formula & space group & case & method & remark & surface energy [J/m²] \\
\hline
Ta3Pt4 & I4/mmm & (110) surface, 9.5 Å film & optPBE-vdW & doubtful: it includes the strain energy of another functional's geometry & 1.96 \\
monoclinic Ge$_{6}$TeSe$_{5}$ (010) & Cm & film thickness 11.9 Å & DFT (r2SCAN) & - & 0.31 \\
monoclinic Mo$_{6}$WTa$_{2}$ (001) & C2/m & film thickness 9.8 Å & PET-OMAD-S (machine-learned potential) & - & 3.31 \\
orthorhombic IrTiGe (001) & Pnma & film thickness 3.7 Å & DFT (PBEsol) & - & 1.98 \\
UMn$_{4}$P$_{2}$ & P4$_{2}$/mnm & (100) face, 10.4 Å film & DFT-LDA & doubtful: the cells may be in different spin or electronic states, so their differences needn't come from the stated change & 2.95 \\
tetragonal IrFe$_{7}$ (100) & I4/mmm & film thickness 10.1 Å & MACE-MPA-0 (machine-learned potential) & - & 2.24 \\
Hf6MnZn5 & Immm & (001) surface, 13.7 Å film & SevenNet-l3i5 (machine-learned potential) & - & 1.09 \\
tetragonal Sn$_{5}$AuSb$_{4}$ (100) & I4/mmm & film thickness 6.4 Å & SG4 & doubtful: it includes the strain energy of another functional's geometry & 0.58 \\
Mg2Ni3As & P63/mmc & (10-10) surface, 12.9 Å film & PET-OMat-S (machine-learned potential) & - & 1.40 \\
HfZrRuRh & F-43m & (110) surface, 4.6 Å film & MACE-MPA-0 (machine-learned potential) & - & 1.60 \\
Sr2Pt2InSn3 & Cm & (010) surface, 8.9 Å film & DFT (PBEsol) & - & 0.94 \\
Y5NiAu4 & P4/mmm & (110) surface, 7.5 Å film & hybrid DFT (HSE06) & doubtful: it includes the strain energy of another functional's geometry & 1.07 \\
AgTlI2 & I4/mcm & (100) surface, 8.2 Å film & hybrid DFT (HSE06) & - & 0.07 \\
orthorhombic PtTa (001) & Pmma & film thickness 10.0 Å & hybrid DFT (HSE06) & doubtful: it includes the strain energy of another functional's geometry & 2.48 \\
rhombohedral HfMgO$_{3}$ (10-11) & R-3 & film thickness 8.7 Å & WC & doubtful: it includes the strain energy of another functional's geometry & 1.72 \\
HfCoSi & P4/nmm & (100) surface, 5.5 Å film & BEEF-vdW & doubtful: it includes the strain energy of another functional's geometry & 2.59 \\
orthorhombic Pt$_{2}$Ta (001) & Pnma & film thickness 17.0 Å & SevenNet-0 (machine-learned potential) & - & 1.52 \\
rhombohedral AuMn$_{2}$N (11-20) & R-3m & film thickness 8.6 Å & DFT (r2SCAN) & doubtful: it includes the strain energy of another functional's geometry & 1.46 \\
AgInTe2 & P3m1 & (11-20) surface, 6.8 Å film & DFT (PBEsol) & - & 0.23 \\
monoclinic AlIn$_{3}$N$_{3}$P (010) & Cm & film thickness 7.1 Å & DFT (r2SCAN) & - & 1.20 \\
BaPtGe3 & I4mm & (100) surface, 4.6 Å film & DFT (PBEsol) & - & 0.85 \\
orthorhombic MoW$_{2}$Nb$_{2}$Ta (010) & Amm2 & film thickness 4.5 Å & hybrid DFT (HSE06) & doubtful: it includes the strain energy of another functional's geometry & 3.01 \\
hexagonal Sn$_{2}$Ga$_{3}$NiY$_{3}$ (10-10) & P-62m & film thickness 6.2 Å & hybrid DFT (HSE06) & doubtful: it includes the strain energy of another functional's geometry & 0.91 \\
orthorhombic VB (001) & Pnma & film thickness 6.4 Å & PET-OMat-S (machine-learned potential) & - & 3.81 \\